{"compound": "beta-N4Si3", "space_group": "P63/m", "system": "Al–Al complex (Al_Si–Al_Si), most stable configuration of each charge state", "method": "r2SCAN meta-GGA", "remark": "not checked against measurements", "relaxation volume (charge -1, Fermi level at the valence band top) [Å³]": 9.5, "relaxation volume (charge -1, Fermi level at the conduction band bottom) [Å³]": 7.2}
{"compound": "2×1-reconstructed Si(001) with unrebonded SB steps, otherwise H-terminated", "system": "reaction Ga(CH3)3(g) → Ga(CH3)2* + CH3* (dissociative adsorption) at two neighbouring atoms of a step's edge (bare Si and bare Si), 4.73 nm² surface cell", "method": "rev-vdW-DF2//r²SCAN+rVV10", "remark": "not checked against measurements; its electronic state is in doubt", "adsorption energy before reaction (negative if bound) [eV]": -0.44}